Computed values

formula & system & method & theoretical direct band gap [eV] \\
\hline
GeBiSbTe4 & sheet, biaxial in-plane strain ε = -1% & PBE & 0.656 \\